Within MACE-MPA-0 (machine-learned potential), monoclinic Na₂Mg₂SbP in Cm, #8 is found to have a polycrystalline transverse sound velocity of 2.275 km/s and a Debye temperature ΘD from the average sound velocity of 245.7 K.